First-principles data

Compound  Space group  System  Theory  Calculated VBM–CBM gap [eV]
CaAl2B2O7  R32  -  HSEsol  6.43
Cd4SSe3  Pm  +0.8% biaxial strain in the (001) plane  HSE06  1.59